First-principles data

- a Si vacancy with added 3 H near the interface of Si2N2O on Si(001), 3.5 Å into the Si from interface 1: HISS (remark: one site in one model; one charge is only metastable; includes a wider rearrangement of the stack; an unsure charge correction; the same calculation in HSE06 missed its lab check) trap energy E_T − E_V for the 0/-1 transition, referenced to the Si valence band 1.67 eV
- V_O near the Si4O5N2/Si(001) interface, 4.7 Å into the a-Si4O5N2 from interface 1: HSE06 (remark: one site in one model; one charge is only metastable; the defect moves or rebonds away from this site; its rebonding leaves an atom further out short of a bond; this method missed its lab check) trap energy E_T − E_V for the +2/+1 transition, referenced to the Si valence band -0.35 eV
- a Si vacancy near the interface of HfO2/SiO2 on Si(001), 4.4 Å into the Si from interface 1, the upper (001) face of Si against SiO2, at a site bonded to 4 Si: HISS (remark: one site in one model; a metastable level in HSE06; the defect moves or rebonds away from this site; a nearby site is lower; a lower state of another sort isn't counted; not converged with the cell's size; the same calculation in HSE06 missed its lab check) trap energy E_T − E_V for the +2/+1 transition, referenced to the Si valence band 0.26 eV
- interstitial H near the SiO2/Si(111) interface, interface 1, 0.8 Å deep in Si, 2 bonded Si neighbours when charged +1, 1 when charged -1: r2SCAN (remark: one site in one model; its depth differs with its charge; the same calculation in HSE06 missed its lab check) trap energy E_T − E_V for the +1/-1 transition, referenced to the Si valence band 0.69 eV
- near-interface N–H complex (N on the Si site) in Si3N4/Si(001), 4.3 Å deep in Si, measured from interface 1: r2SCAN (remark: one site in one model; a metastable level in HSE06; the same calculation in HSE06 missed its lab check) trap energy E_T − E_V for the +2/+1 transition, referenced to the Si valence band 0.19 eV
- O vacancy with added 2 H near the interface of Hf0.5Zr0.5O2/SiO2 on Si(001), first SiO2/Hf0.5Zr0.5O2 interface (no. 2), 0.1 Å into the amorphous Hf0.5Zr0.5O2: TASK (remark: one site in one model; one charge is only metastable; includes a wider rearrangement of the stack; its depth differs with its charge; the same calculation in HSE06 missed its lab check) trap energy E_T − E_V for the +1/0 transition, referenced to the Si valence band -1.87 eV
- P on Si's site with added H near the interface of HfO2 on Si(001), 8.5 Å into the Si from interface 1, the upper (001) face of Si against HfO2: r2SCAN (remark: one site in one model; a metastable level in HSE06; the passivant doesn't stay bonded at the defect; the same calculation in HSE06 missed its lab check) trap energy E_T − E_V for the +2/+1 transition, referenced to the Si valence band 0.06 eV, trap energy E_T − E_V for the +1/0 transition, referenced to the Si valence band 0.02 eV